Simulation summary

Formula	System	Theory	Remark	Soft-mode wavenumber along b [1/cm]	b-axis soft-mode contribution normalized to the b-axis ionic dielectric constant
rs-MgO (16-f.u. supercell, 2 Mg replaced with Be)	single quasirandom P1 structure, (111) thin film at a biaxial misfit strain of -1%, pseudocubic lattice parameters a ≤ b ≤ c	r2SCAN+rVV10	this method missed its lab check; r2SCAN+rVV10 missed a lab check of how strain shifts anatase's soft mode	473	0.16